Simulation summary

According to r²SCAN, molybdenum trioxide (MoO₃) (P6/mmm, no. 191) has an elastic constant (C11) of 369 GPa, an elastic constant (C12) of 85.7 GPa, an elastic constant (C13) of 36.7 GPa, an elastic constant (C33) of 544 GPa and an elastic constant (C44) of 59.6 GPa.
At the r²SCAN+rVV10 level, BaMg₂P₂ (P3̄m1, no. 164) shows a distance to the next valence band of 0.00 eV.